Computed values

Formula	Space group	expt.	Functional	Cohesive energy Ec [eV per atom]
rock-salt SrO	Fm-3m	cohesive energy = 5.19 eV per atom	AFQMC	5.220
delafossite AgAlO2	R-3m	-	AFQMC	5.178
Na3HCl2	P-3m1	-	AFQMC	2.879
BTeS	P-1	-	AFQMC	3.912